r²SCAN, from the Fermi surface gives Chevrel phase LiMo₆Se₈ an average plasma frequency of 1.32 eV.